{"formula": "MnVO3", "sg": "#161", "xc": "DFT-PBEsol", "formation energy from the elements [eV per atom]": -2.05}